Calculated properties

With r²SCAN+rVV10, we obtain for the etch step (*Si)2(*SiH)SiF + HF(g) → (*Si)(*SiH)SiF2 + *SiH (HF breaking the Si-Si back bond; biaxially strained by -2%) on H-terminated Si(100)-(2×1) (one H per dimer atom) (1.14 nm² surface cell) (remark: not checked against measurements) a reactant adsorption energy (negative if bound) of -0.39 eV and a ΔE (separated reactants → product) of -0.79 eV.